At the HSE06 on r²SCAN geometries level, an H atom (of a hydroxyl; nearest O at 0.965 and 2.20 Å; its O has Zn at 2.01 Å (which has 5 O), Zn at 2.09 Å (6 O), Zn at 2.40 Å (6 O)) at interstitial H (charge -1; as a hydroxyl; nearest metals Zn at 2.4 Å, Zn at 2.6 Å, Ga at 2.7 Å, In at 2.7 Å and In at 3.0 Å) in amorphous 3:2:1 indium-gallium-zinc oxide (remark: such values missed their lab check, which had only other elements; a learned potential made the glass; metals trap two of the electrons, and in HSE06 such forms are almost never as stable as charge +1; includes a lasting rearrangement of the glass) shows a quadrupolar coupling C_Q(²H) of 0.299 MHz and an asymmetry parameter of the nuclear quadrupole interaction of 0.04.
At the DFT (r2SCAN) level, an H atom (neighbours Ga at 1.57 Å (which has 3 O), Zn at 2.13 Å (3 O); nearest O at 2.52 and 2.53 Å) at an O vacancy with one H 2.7 Å away (charge -1; as H on metal; the missing O was bonded to 1 In, 1 Ga and 1 Zn; the metals nearest to the vacant site are Zn at 1.8 Å, In at 1.8 Å, In at 2.8 Å, In at 2.9 Å and Ga at 3.1 Å) in amorphous 4:2:3 indium-gallium-zinc oxide (remark: such values missed their lab check, which had only other elements; a learned potential made the glass; metals trap two of the electrons, and in HSE06 such forms are almost never as stable as charge +1) shows a quadrupolar coupling C_Q(²H) of 0.073 MHz and an asymmetry parameter of the nuclear quadrupole interaction of 0.12.